Simulation summary

underdense amorphous InGaZnO4 of density 5.24 g/cm³, O atom (bonded to 1 In, 1 Ga and 1 Zn at 1.88 to 2.22 Å), defect-free, quenched sample 1
functional: HSE06 on r2SCAN geometries
remark: such values missed their lab check; a learned potential made the glass; the sign means little, as η is near 1
C_Q(¹⁷O): -5.49 MHz